Calculated properties

According to PBE, Al₅LiTi₂ [P4/mmm] has a ΔHf of -0.4 eV/atom.